[SevenNet-0 (machine-learned potential)] Sc₂Al₂C₂Sn (space group R3m): volume = 17.4 Å³ per atom
[DFT (LDA)] Ti4TeS3 (space group P-6m2), +1.5% shear strain between [1-100] and [11-20]: density of states within about 0.2 eV of the Fermi level = 0.663 states/eV per atom
[DFT-PBEsol] ZrTiSiGe (space group Pm): density of states within about 0.2 eV of the Fermi level = 0.550 states/eV per atom
[DFT-PBE] TiNb₂Mo₃Co₇ (space group R3m) (remark: doubtful): volume = 13.1 Å³ per atom
[DFT-r2SCAN] Ga₂Al₂N₃As (space group Cm), +1.5% uniaxial strain along [001], other dimensions held: density of states within about 0.2 eV of the Fermi level = 0.054 states/eV per atom
[DFT-PBEsol] FeCSe₃ (space group R-3c): density of states within about 0.2 eV of the Fermi level = 0.488 states/eV per atom, spin polarisation near the Fermi level = 4.88 %, largest spin moment on one atom = 1.381 μB
[DFT-r2SCAN] Na2CO3 (space group C2/m), +2% biaxial strain in the (010) plane, other dimensions held: mean electron effective mass = 0.61 electron masses
[MACE-MPA-0 (machine-learned potential)] Cu3Au-type ScPt₃: bulk modulus = 193 GPa
[DFT-r2SCAN] CSi₃ (space group P3m1): density = 2.717 g/cm³, mean distance to the nearest neighbour = 2.026 Å, lattice constant a = 3.404 Å, lattice constant c = 5.864 Å, mean distance from the C site to its 4 nearest neighbours = 2.010 Å
[SevenNet-0 (machine-learned potential)] Mg₂TiGeO₆ (space group R3): volume = 10.3 Å³ per atom
[DFT-HSE06] zincblende ZnS, +2% biaxial strain in the (111) plane: computed smallest direct gap = 2.685 eV [lab value: unstrained ZnS (cubic, F-43m): band gap = 3.68 eV (298 K)]
[GFN1-xTB (tight binding)] 1T-WS2 (space group P-3m1), at 0.5 GPa: density of states within about 0.2 eV of the Fermi level = 0.370 states/eV per atom, mean Fermi velocity = 4.453 10⁵ m/s, enthalpy relative to the R3m structure = 261.0 meV/atom
[MEAM (force field)] hcp Ca (space group P6₃/mmc), started as Cmcm: energy relative to the fcc structure = 5.02 meV/atom
[DFT-PBEsol] Ba₃TiO₅ (space group I4/mcm), at 8 GPa (remark: doubtful): hole mass (harmonic mean over directions) = 1.175 m_e
[HSE06@PBE] K₂AgGaCl₆ (space group Fm-3m): computed band gap = 2.04 eV
[PET-OMat-S (machine-learned potential)] TiNb₃C₂N₂ (space group P3m1), +1% biaxial strain in the (0001) plane, other dimensions held: energy relative to the unstrained cell = 4.239 meV/atom, mean in-plane stress, positive in tension = 5.966 GPa